{"compound": "pyrite ferrous disulfide", "space_group": "Pa3̄", "system": "(110) facet, terminated by S over Fe₂S₂, from the bulk band edges", "method": "r2SCAN", "valence band maximum below the vacuum level [eV]": 5.67}
{"compound": "Bi2RuO6", "space_group": "C2/m", "system": "(001) surface, ending in Bi over O, from the bulk band edges", "method": "HSE06", "valence band maximum below the vacuum level [eV]": 5.58}
{"compound": "lithium strontium ruthenium oxide (LiSr₃RuO₆)", "space_group": "R3̄c", "system": "(011̄2) facet, terminated by half a plane of LiSr over O, from the bulk band edges", "method": "r2SCAN", "valence band maximum below the vacuum level [eV]": 3.09}
{"compound": "potassium hexanitroruthenate(II)", "space_group": "R3̄", "system": "(101̄4) facet, terminated by O over O, K (out of KN), N (out of KN), O and K, from the bulk band edges", "method": "r2SCAN", "valence band maximum below the vacuum level [eV]": 5.83}
{"compound": "KGaCr2O8", "space_group": "C2/m", "system": "(100) surface, ending in O over O and Cr, from the bulk band edges", "method": "HSE06", "valence band maximum below the vacuum level [eV]": 9.51}
{"compound": "yttrium cobalt fluoride (Y₂CoF₈)", "space_group": "C2/m", "system": "(001) facet, terminated by F (out of 3 F) over Co, from the bulk band edges", "method": "HSE06", "valence band maximum below the vacuum level [eV]": 9.35}
{"compound": "Cs₄Re₆(CN)₄S₉", "space_group": "P1̄", "system": "(111̄) facet, terminated by 2 N (out of CsN₂S₂) over Cs (out of Cs₂S₂), 2 C, CsS₂ (out of Cs₂S₂), 2 S, 2 Re, CsS₂ (out of CsN₂S₂) and CsN₂S₂, from the bulk band edges", "method": "HSE06", "valence band maximum below the vacuum level [eV]": 5.35}
{"compound": "Ba₂CaC₆O₆N₆", "space_group": "R3̄", "system": "(011̄2) facet, terminated by O (out of BaO) over Ba (out of BaO) and C, from the bulk band edges", "method": "r2SCAN", "valence band maximum below the vacuum level [eV]": 6.58}
{"compound": "CrVO4-type indium orthophosphate", "space_group": "Cmcm", "system": "(111) facet, terminated by half a plane of In over O, from the bulk band edges", "method": "r2SCAN", "valence band maximum below the vacuum level [eV]": 8.39}
{"compound": "Ba₃SiO", "space_group": "Imma", "system": "(011) facet, terminated by half a plane of Ba over Si, from the bulk band edges", "method": "HSE06", "valence band maximum below the vacuum level [eV]": 2.67}
{"compound": "SrCaYBiO₆", "space_group": "P1̄", "system": "(001) facet, terminated by 2 O over YBi, from the bulk band edges", "method": "r2SCAN", "valence band maximum below the vacuum level [eV]": 5.96}
{"compound": "lanthanum titanium oxide (La₄Ti₃O₁₂)", "space_group": "R3̄", "system": "(101̄1) facet, terminated by O over Ti, from the bulk band edges", "method": "r2SCAN", "valence band maximum below the vacuum level [eV]": 6.57}